compound  symmetry  system  functional  remark  calculated VBM–CBM gap [eV]
CrRu5Si4 (chromium ruthenium silicide)  P4/mmm, no. 123  (101) surface, 8.5 Å film  MS0  not the ground state; doubtful  0.00
CsRbNa4Ag6P4  P2/m  -  r2SCANh  -  1.18
intermetallic Sr5Ga2  C2/c, no. 15  (100) surface, 9.0 Å film  optB88-vdW  -  0.00
intermetallic Mo2Al  P-3m1, no. 164  (10-11) surface, 11.0 Å film  v2-sregTM  -  0.00